## CdHgSeS (space group No. 9)
r2SCAN results
hole effective mass (harmonic mean over directions): 0.129 mₑ
highest zone-center phonon frequency of the computed cell: 272.0 1/cm
enthalpy of mixing ΔH$_{mix}$ from the I-42d end members CdHgSe$_2$ and CdHgS$_2$: 2.587 meV/atom